DFT results

When the point defect V_O in ferroelectric orthorhombic hafnium oxide (in its lowest form at each charge) is calculated with r²SCAN (remark: the supercell may bias an open shell's anisotropy; not checked against measurements), the biaxial strain coefficient of the formation energy ((001) plane, tensile strain positive) in charge state +1, Fermi energy at the valence-band maximum is 39 meV/% and the strain coefficient of the formation energy for uniaxial stress along [100], tension positive, charge state q = +1, E_F = VBM is -2 meV/%.
When the N_i–C_i complex in 4H-silicon carbide (4H polytype, charge 0, spin 1/2, about C1 symmetry, nucleus: C with 2 C at 1.43 to 1.50 Å and 1 Si at 1.72 Å, part of the defect and with the most spin) is calculated with r²SCAN on HSE06 geometries (remark: this charge is never the stable one; in a test radical the isotropic part was over 25% off the all-electron value), the isotropic HFCC for ¹³C is 95.6 MHz and the dipolar ¹³C hyperfine coupling constant T (A∥ = a_iso + 2T) is 53.4 MHz.
We ran RPBE//rev-vdW-DF2 on the reaction RuHOF3* → RuOF3* + H* on Ru(0001) (remark: further bonds break past the saddle) and found that its activation barrier relative to the adsorbed reactant is 0.37 eV.
When an O atom (bonded to 2 In, 1 Ga and 1 Zn; 3.63 Å from the defect) at an O vacancy (charge 0; the missing O was bonded to 3 In and 1 Ga; nearest metals Ga at 1.8 Å, In at 2.0 Å, In at 2.3 Å, In at 2.6 Å and Ga at 3.6 Å) in amorphous InGaZnO4 is calculated with r²SCAN (remark: such values missed their lab check; a learned potential made the glass; it may ionize in a larger cell), the electric quadrupole coupling constant C_Q of the O-17 nucleus is 4.04 MHz and the η_Q is 0.68.
When an O atom (bonded to 2 In and 1 Zn; 3.39 Å from the defect) at an O vacancy (charge +2; the missing O was bonded to 3 In; nearest metals In at 2.5 Å, In at 2.5 Å, In at 2.5 Å, In at 3.3 Å and Zn at 3.4 Å) in amorphous 2:1:2 indium-gallium-zinc oxide is calculated with HSE06 on r²SCAN geometries (remark: such values missed their lab check; a learned potential made the glass; includes a lasting rearrangement of the glass), the electric quadrupole coupling constant C_Q of the O-17 nucleus is -3.40 MHz.
When the reaction [C6H6N]* + Hf(NO3)4 → NO3* + [C6H6N]Hf(NO3)3 at a full inhibitor layer of aniline (bound by aniline → C6H6N* + ½ H2; 5.4 per nm²), less one molecule per cell, on clean (111) facet of Cu (1.48 nm² cell) is calculated with optB88-vdW//r²SCAN+rVV10 (remark: not checked against measurements; a surface atom is drawn up, over an unknown barrier), the reaction energy to the adsorbed products, relative to the separated reactants is -0.15 eV and the reaction energy from the separated reactants to the separated products is 1.00 eV.
We ran DD-PBE0 on r²SCAN geometries on an extra Cu atom in amorphous InGaZnO4 (charge +1, mean over cells) (remark: not checked against measurements; a learned potential made the glass; a lower path may be missing) and found that its ΔE‡ for 10 Å migration from the lowest-energy site is 1.78 eV.
When the gas-phase reaction Co(iPr-amd)2 → Co(iPr-amd)(CH3) + CH3CH(CH3)NCNCH(CH3)CH3 (iPr-amd: N,N'-diisopropylacetamidinate) is calculated with r²SCAN+rVV10//PBE0-D3(BJ) (remark: the same calculation in ωB97M-V missed its lab check on main-group barriers; the saddle lies below the separated products; a bond opens before this saddle, over an unknown barrier), the activation enthalpy ΔH‡ at 298 K, one step is 211.6 kJ mol⁻¹.
We ran r²SCAN with semicore states on a Ga atom (bonded to 4 O at 1.81 to 1.92 Å) (the lower in coupling of 2 such) in amorphous 1:3:2 indium-gallium-zinc oxide (defect-free, quenched sample 5) (remark: such values missed their lab check; a learned potential made the glass) and found that its NQCC C_Q for Ga-71 is 19.9 MHz.
We ran HSE06 on r²SCAN geometries on an O atom (bonded to 3 In at 2.04 to 2.10 Å) (the 2nd highest in coupling of 3 such) in amorphous In2O3 (defect-free, quenched sample 1) (remark: such values missed their lab check; a learned potential made the glass) and found that its electric quadrupole coupling constant C_Q of the O-17 nucleus is 4.07 MHz.
When a short-circuited thin-film capacitor of (001)-oriented P4mm PbTiO3 contacted by the RuO2 planes of two SrRuO3(001) electrodes (21 cation planes thick, ending in PbO, cubic perovskite SrRuO3 strained to fit the film, abrupt single-domain model, at the interface that the polarization points toward) is calculated with r²SCAN+rVV10 (remark: not checked against measurements), the interlayer spacing between the last cation layer of the film and the first electrode layer is 1.69 Å, the Δz_buckling (first electrode layer) is 0.13 Å, the areal charge density σ of the nearer electrode half from Bader analysis is -3.03 e/nm², the ⟨q_Bader⟩ of the film's outermost O atoms is -1.16 e and the max. height of film O above the film's terminating cation layer is -0.34 Å.
We ran a collision-limit estimate on ωB97M(2)//PBE0-D3(BJ) with Lindemann falloff on the gas-phase reaction Al(CH3CH(CH2)CH3)2(dmap) → Al(CH3CH(CH2)CH3)(dmap) + CH3CH(CH2)CH3 (dmap: 1-dimethylamino-2-propoxide) (remark: not checked against measurements) and found that its log10 of the upper limit to the rate constant in s⁻¹ at 300 °C in 100 Pa of N2 is -11.0.
When atomic H adsorbed on α-quartz SiO2(0001) with 9.7 F per nm² (coverage 0.70 per nm²) is calculated with r²SCAN+rVV10, the closest nonbonded contact between adsorbate H and surface Si is 3.23 Å.
When an In atom (bonded to 6 O at 2.11 to 2.34 Å) in amorphous 4:1:1 indium-gallium-zinc oxide (defect-free, quenched sample 3) is calculated with HSE06 on r²SCAN geometries (remark: such values missed their lab check, which had only other elements; a learned potential made the glass), the ¹¹⁵In nuclear quadrupole coupling constant (C_Q) is -217 MHz.
When Ti on Be's site in wurtzite BeO (space group P63mc) is calculated with DD-RSH-CAM (remark: less sure for a partly filled d or f shell; the host's gap may be too wide; this method missed its lab check), the (-1/-4) CTL above the VBM is 10.60 eV and the (-1/-4) CTL below the CBM is 1.07 eV.
We ran r²SCAN+rVV10//rev-vdW-DF2 on the CHCHC(a) → CHCC(a) + H(a) step on the C49-TiSi2(021) slab terminated by Si (bulk cell with a < c < b) (remark: the same calculation in rev-vdW-DF2 missed its lab check; a much lower path may exist) and found that its activation barrier relative to the adsorbed reactant is 1.60 eV.